Simulation summary

DFT (r2SCAN) predicts that B1 Mg2 Pd4 Pt2 (I4/mmm) has an average Mg Bader charge of 1.64 e, an average Pd Bader charge of -0.46 e, an average Pt Bader charge of -0.92 e and an average B Bader charge of 0.42 e. DFT (r2SCAN) predicts that Au1 Pd3 Sn1 (C2/c) has an average Pd Bader charge of -0.19 e, an average Au Bader charge of -0.29 e and an average Sn Bader charge of 0.86 e.